DFT (PBEsol) run on intermetallic HfTiPd4Al2 (#187) finished: near-Fermi-level density of states (DOS, window half-width ≈ 0.2 eV) = 0.650 states/eV per atom, G_Hill = 50.15 GPa, VRH Young's modulus = 136.7 GPa, elastic modulus C11 = 254.4 GPa, elastic modulus C12 = 131.2 GPa, elastic modulus C13 = 112.9 GPa
DFT (LDA) run on BaMg2AuAg (I4mm), (100) surface, 6.7 Å film (remark: doubtful: it includes the strain energy of another functional's geometry) finished: E_surf = 1.0 J/m2
DFT (r2SCAN) run on K2SBr6 (#225) finished: electron effective mass = 0.34 m₀
hybrid DFT (HSE06) run on RbK3Na2As2 (P3m1), (11-20) surface, 10.6 Å film finished: ionization potential = 2.9 eV